First-principles data

With r2SCAN+rVV10, we obtain for K3Rh2Cl9 [P63/mmc] an energy of formation of -1.5 eV per atom.

Calculations on TiPdZn6 [Amm2, No. 38] with r²SCAN yield an energy of formation of -0.2 eV per atom.

With r²SCAN, we obtain for Hf3PdPt2ZnIn2 [Amm2] an energy of formation of -0.8 eV per atom.

Calculations on SrCaRh2Zn [Imm2] with r²SCAN yield an energy of formation of -0.4 eV per atom.

Calculations on Fe2RhPt [P4/mmm, No. 123] with r²SCAN yield an energy of formation of -0.3 eV per atom.

Calculations on Sr2CaRuO6 [P21/c, No. 14] with r²SCAN yield an energy of formation of -2.4 eV per atom.

With r²SCAN, we obtain for YNi12B6 [R-3m, No. 166] an energy of formation of -0.4 eV per atom.

Calculations on Nb12MoAl3 [Pmmm, No. 47] with r²SCAN yield an energy of formation of -0.2 eV per atom.

Calculations on Tl2AgIn3F12 [R-3m, No. 166] with r²SCAN yield an energy of formation of -2.4 eV per atom.

Calculations on Tl5Ce2Br12 [C2/m, No. 12] with r2SCAN+U yield an energy of formation of -1.4 eV per atom.

With r²SCAN, we obtain for TiNb2B2 [P4/mbm, No. 127] an energy of formation of -0.7 eV per atom.

With r2SCAN+rVV10, we obtain for ScNb4Te8 [P63/mmc, No. 194] an energy of formation of -0.7 eV per atom.

With r2SCAN+U, we obtain for CaNi2(PO4)2 [C2/c, No. 15] an energy of formation of -2.4 eV per atom.

With r²SCAN, we obtain for SmAuGe [P63mc, No. 186] an energy of formation of -0.9 eV per atom.

With r²SCAN, we obtain for CaMg3Ge2 [C2/m, No. 12] an energy of formation of -0.4 eV per atom.

With r²SCAN, we obtain for BeP [C2/m, No. 12] an energy of formation of -0.3 eV per atom.

Calculations on LiCeTe2 [R-3m] with r2SCAN+rVV10 yield an energy of formation of -1.5 eV per atom.

Calculations on Ca3LaPt8 [R3m, No. 160] with r²SCAN yield an energy of formation of -1.1 eV per atom.

Calculations on BaMg2In2 [P4/mmm] with r²SCAN yield an energy of formation of -0.4 eV per atom.

Calculations on BaSn2Te4 [I422, No. 97] with r2SCAN+rVV10 yield an energy of formation of -0.7 eV per atom.

Calculations on Rb2SrTa2O7 [I4/mmm, No. 139] with r²SCAN yield an energy of formation of -3.0 eV per atom.

With r²SCAN, we obtain for HfRu2Zn [P4/mmm, No. 123] an energy of formation of -0.4 eV per atom.

Calculations on Rb5H4At [C2/m, No. 12] with r2SCAN+rVV10 yield an energy of formation of -0.5 eV per atom.

Calculations on KLi2Ga2Ge2 [R-3m, No. 166] with r²SCAN yield an energy of formation of -0.3 eV per atom.

Calculations on CrPSeS3 [C2/m] with r2SCAN+rVV10 yield an energy of formation of -0.6 eV per atom.

Calculations on Ca5YTe6 [C2/m, No. 12] with r2SCAN+rVV10 yield an energy of formation of -1.9 eV per atom.

With r²SCAN, we obtain for Cu2MoO4 [Fd-3m, No. 227] an energy of formation of -1.3 eV per atom.

With r²SCAN, we obtain for LaCu12Be [Fm-3c] an energy of formation of -0.1 eV per atom.

Calculations on Sc2ZnGa3 [Fmmm, No. 69] with r²SCAN yield an energy of formation of -0.6 eV per atom.

With r2SCAN+U+rVV10, we obtain for Rb2LiTiCl6 [C2/m] an energy of formation of -2.1 eV per atom.

With r²SCAN, we obtain for Sc5ZnSn3 [P63/mcm, No. 193] an energy of formation of -0.7 eV per atom.

With r²SCAN, we obtain for Ta6NbCo6 [R-3m, No. 166] an energy of formation of -0.1 eV per atom.